Computed values

Calculations on Ba on Si's site in zinc-blende GeSi (F-43m) (with the pure elements as reservoirs) with rev-vdW-DF2 with HSE06 band edges (remark: not converged with the cell's size; not checked against measurements) yield a formation energy with the Fermi level at midgap of 2.26 eV and a q minimizing the formation energy E_f(q) at E_F = E_g/2 above the VBM of 0.00 e.
With rev-vdW-DF2 with HSE06 band edges, we obtain for a Si dopant on a Zn site in rhombohedral ZnInGaO4 (R3m, no. 160) (chemical potentials referenced to the elemental phases) (remark: not checked against measurements) a formation energy with the Fermi level at midgap of -5.06 eV and a q minimizing the formation energy E_f(q) at E_F = E_g/2 above the VBM of 2 e.